Q: What does r2SCAN on r2SCAN+rVV10 geometries give for a free-standing 6-cation-layer film of hexagonal P-3m1 La$_2$O$_3$ with (01$\bar{1}$1) faces (Miller indices referred to a 3.9 × 3.9 × 6.1 Å cell, 2×1 surface cell, 3 NH$_3$ adsorbed per 55 Å² cell on each surface) (remark: not checked against measurements)?
A: The surface formation energy (mean of both faces, relative to the crystal and free NH3 at 0 K) is 0.21 J m-2, the energy with respect to hexagonal bulk (P-3m1) and isolated NH$_3$ molecules at 0 K is 59.2 meV per cation and the reaction energy per NH$_3$ taken up by the bare film (negative if exothermic) is -0.619 eV.

Q: What does ωB97M-V/SMD//B3LYP-D4 give for germanium-silicon bond oxidation by an aqueous etchant of H$_2$O$_2$ plus NH$_3$ in the Ge(SiH$_3$)$_2$(OH)-SiH$_3$ cluster used to model SiGe (microsolvated by 3 additional waters, 1 M etchant with its components preassociated, oxidation via a stepwise route) (remark: this method missed its lab check; ωB97M-V's barriers for Ge and SiGe are far above those from measured etch rates)?
A: The Δ‡G at 25 °C (greatest increase from the reactants or any preceding local minimum) is 55.8 kJ mol⁻¹ and the log10 k (Eyring, per bond, k in s⁻¹, 25 °C, 1 M preassociated etchant) is 3.0.

Task: estimate the optB88-vdW//rev-vdW-DF2 result for the reaction Ti(CH3)2Cp2(g) + SiHCl3(g) + 5 H2(g) → TiSi(s) + 6 C2H4(g) + 3 HCl(g) (remark: this method missed its lab check, putting depositions too far uphill).
Answer: ΔE$_{rxn}$ (electronic) 3.52 eV, reaction free energy at 200 °C with each gas at 1 bar 1.85 eV, reaction free energy at 300 °C with each gas at 1 bar 1.41 eV and reaction free energy at 400 °C with each gas at 1 bar 1.00 eV

Task: estimate the PW6B95-D3(BJ)//ωB97X-D3(BJ) result for the gas-phase oxidative addition Ru(Me-amd)2(CO) + HI → RuH(Me-amd)2I(CO) (Me-amd: N,N'-dimethylacetamidinate) (remark: the same calculation in ωB97M-V missed its lab check on activation energies).
Answer: TS enthalpy at 298 K relative to separated reactants (singlet pathway, step 2 of 2) -58.5 kJ mol⁻¹

Task: estimate the optB86b-vdW result for an antiparallel bilayer of CdI2-type ZnBr2 on ZrS2 sliding from AbC AcB to AbC BaC stacking (stacking listed bottom to top, anions in uppercase, layers strained to a common in-plane lattice constant) (remark: not checked against measurements; sensitive to the choice of valence shells).
Answer: binding energy between the layers in the AbC AcB stacking 19.24 meV/Å², energy barrier for layer sliding, leaving AbC AcB stacking 17.38 meV per unit cell, area-normalized sliding barrier from AbC AcB stacking 1.479 meV/Å², energy barrier for layer sliding, leaving AbC BaC stacking 6.54 meV per unit cell and interlayer shear strength τ$_s$ out of AbC AcB stacking 312 MPa

Task: estimate the HSE06 on r2SCAN+rVV10 geometries result for 2H-MoS$_2$:Te (P63/mmc, 6.25% S-site substitution, [Te] = 2.3×10²¹ cm⁻³) (layered bulk, periodic dopants (q = 0), undoped r2SCAN+rVV10 cell, w/o SOC) (remark: not checked against measurements).
Answer: number of free charge carriers in the host bands per impurity atom 0.00 and calculated E$_g$ (undoped host) 1.489 eV

Task: estimate the r2SCAN+rVV10 result for lone lead atom on a free-standing one-layer InSe membrane with one missing Se atom in the top face (remark: not checked against measurements; assumes that the spin changes freely).
Answer: out-of-plane diffusion barrier across the sheet from the top side, from the landing site 1.76 eV and energy barrier for penetration through the sheet from below, measured from the landing site 1.21 eV

Q: What does PBE0-D3(BJ)//ωB97X-D3(BJ) give for the gas-phase ligand exchange ZrHCl3 + AlH3 → ZrH2Cl2 + AlH2Cl (remark: not checked against measurements)?
A: The reaction enthalpy ΔH$_r$ (298 K) is 50.1 kJ mol⁻¹.